At the LDA level, Zr2WSiGe (Pmc21) (2 + 2 superlattice) (remark: doubtful: it includes the strain energy of another functional's geometry) shows a ΔE_f of -0.73 eV per atom.
At the HSE06 level, Al2Rb2AsP (P2/m) (superlattice period 1 + 1) shows a crystallographic density D_x of 3.384 g/cm^3, a ⟨d_NN⟩ of 2.726 angstrom, a cell parameter a of 8.578 angstrom, a cell parameter along the b axis of 4.025 angstrom, a c-axis length of 9.965 angstrom and a conventional unit-cell parameter β of 109.3 deg.
According to PBEsol, RhTi2 (C2/m) has a DOS within ~0.4 eV of E_F of 1.024 states/eV per atom.
At the PBEsol level, SrPtSnSiGe (P4mm) (1 + 1 superlattice) shows an average volume per atom of 21.2 A^3/atom.